Calculated properties

With PET-MAD-S 1.6 (machine-learned potential), we obtain for RbNaCu₄Cl₄I₂ (space group No. 6) (remark: without LO-TO splitting) an ω_max(Γ) of 243 cm^-1. Calculations on Mn₂Co₂₁B₆ (space group No. 225) ((001)-plane biaxial strain: +1.5%) with DFT-PBEsol yield an average DOS within approximately ±0.4 eV of the Fermi level of 1.224 states/eV per atom, a spin polarization near the Fermi level of -23.41 %, a largest local magnetic moment (spin contribution) of 2.475 Bohr magnetons, an elastic strain energy of 5.125 meV per atom and an average of the two in-plane principal stresses (tension taken as positive) of 5.706 GPa. Calculations on Cu2SnTe3 (space group Imm2) with MS-PBEl (remark: doubtful: it includes the strain energy of another functional's geometry) yield a ΔHf of -0.12 eV atom⁻¹. Measurements on Cu2SnTe3 (phase not stated) find a formation enthalpy of -118.7 kJ/mol (298 K, EMF). With DFT-r2SCAN, we obtain for Rb₃CrTe₄ (space group No. 217) ((001) biaxial strain, ε∥ = -1.5%, ε⊥ = 0) an average nearest-neighbor distance ⟨dNN⟩ of 2.904 angstrom, a minimum first-shell distance around Cr of 2.525 angstrom and a distance from Cr to its farthest first-shell neighbor of 2.525 angstrom. Calculations on La2FeAlO6 (space group C2/m) (+3% biaxial strain in the (001) plane, other dimensions held) with MACE-MPA-0 (machine-learned potential) yield an elastic strain energy of 24.31 meV per atom and an average of the two in-plane principal stresses (tension taken as positive) of 10.36 GPa. With BEEF-vdW, we obtain for La4CoBi2 (space group P21/m) a cell volume per atom of 32.5 Å^3/atom. With DFT-r2SCAN, we obtain for MnFe₃Co₃Ni (space group No. 99) (remark: doubtful: it includes the strain energy of another functional's geometry) a ΔHf of -0.20 eV atom⁻¹. Calculations on UCoGa (space group P-62m) (+0.8% biaxial strain in the (0001) plane) with DFT-r2SCAN (remark: doubtful) yield an average DOS within approximately ±0.2 eV of the Fermi level of 0.677 states/eV per atom, a spin polarization near the Fermi level of 6.44 %, a largest local magnetic moment (spin contribution) of 1.819 Bohr magnetons, an elastic strain energy of 0.835 meV per atom and an average of the two in-plane principal stresses (tension taken as positive) of 1.230 GPa. Calculations on Ge₅Si₄C (space group No. 44) ((001)-plane biaxial strain: +1%) with GFN1-xTB (tight binding) yield an average DOS within approximately ±0.2 eV of the Fermi level of 0.049 states/eV per atom, an elastic strain energy of 1.710 meV per atom and an average of the two in-plane principal stresses (tension taken as positive) of 1.405 GPa. With DFT-r2SCAN, we obtain for KLaZr₂O₆ (space group No. 12) a density of 3.988 g/cm3, an average nearest-neighbor distance ⟨dNN⟩ of 2.108 angstrom, a lattice parameter a of 11.88 angstrom, a unit-cell parameter b of 5.752 angstrom, a unit cell dimension c of 6.050 angstrom and a ∠(a, c) of the conventional cell of 113.2 deg. Calculations on KFeSe2 (space group C2/c) with PET-OMat-S (machine-learned potential) yield a ΔHf of -0.67 eV atom⁻¹. With DFT-PBEsol, we obtain for Sc₄AuAg₂Cd (space group No. 166) an elastic stiffness coefficient c33 of 168.7 GPa, an elastic stiffness coefficient c44 of 29.69 GPa, a Poisson's ratio (Voigt–Reuss–Hill average) of 0.331, an isotropic aggregate VP of 4.340 km/s, a polycrystalline shear wave velocity of 2.181 km/s and a θD^el of 269.8 K. With DFT-r2SCAN, we obtain for CeAu6Si2 (space group P4/mmm) a spin polarization near the Fermi level of 65.44 % and a largest local magnetic moment (spin contribution) of 0.767 Bohr magnetons. With DFT-PBEsol, we obtain for FrRb2TaTe4 (space group I-42m) a me* of 0.76 m₀. Calculations on MgCd₂Hg₂Te₅ (space group No. 44) with evGW0@r2SCAN yield a calculated band gap of 1.09 eV. Calculations on ZrPdGe₄ (space group No. 10) with DFT-PBEsol yield an average DOS within approximately ±0.2 eV of the Fermi level of 0.472 states/eV per atom. Calculations on NiB₄ (space group No. 166) with DFT (LDA) (remark: without LO-TO splitting) yield an ω_max(Γ) of 972 cm^-1. Calculations on Ag₅Pd₅Sn₂ (space group No. 47) (Pmmm ordering, 67% unlike pairs) with DFT-PBEsol yield a cell volume per atom of 16.3 Å^3/atom. Calculations on SrPd₂In (space group No. 194) with SevenNet-l3i5 (machine-learned potential) yield a G_Hill of 19.79 GPa, an aggregate Young's modulus Y (VRH) of 52.38 GPa, an elastic stiffness coefficient c11 of 102.7 GPa, an elastic stiffness coefficient c12 of 58.66 GPa, an elastic stiffness coefficient c13 of 25.87 GPa and an elastic stiffness coefficient c33 of 56.29 GPa. With DFT-r2SCAN, we obtain for Cu₅Au₅Sn₂ (space group No. 3) an average DOS within approximately ±0.4 eV of the Fermi level of 0.278 states/eV per atom. With DFT (LDA), we obtain for Y₃CuSe₆ (space group No. 2) an average DOS within approximately ±0.2 eV of the Fermi level of 0.234 states/eV per atom. Calculations on Fe₃Ge₂ (space group No. 166) (moments aligned ↑↑↓) with TASK yield an average DOS within approximately ±0.2 eV of the Fermi level of 0.592 states/eV per atom, a spin polarization near the Fermi level of 1.66 % and a largest local magnetic moment (spin contribution) of 2.569 Bohr magnetons. Calculations on Ca₄AgSnN₂ (space group No. 38) with r2SCAN-L yield an average DOS within approximately ±0.2 eV of the Fermi level of 0.268 states/eV per atom. Calculations on K₂BiRuO₆ (space group No. 225) (lattice parameters set to K₂NbRuO₆ values) with MACE-MPA-0 (machine-learned potential) yield a G_Hill of 70.61 GPa, an aggregate Young's modulus Y (VRH) of 187.4 GPa, an elastic stiffness coefficient c11 of 368.4 GPa, an elastic stiffness coefficient c12 of 87.10 GPa, an elastic stiffness coefficient c44 of 42.78 GPa and a Poisson's ratio (Voigt–Reuss–Hill average) of 0.327.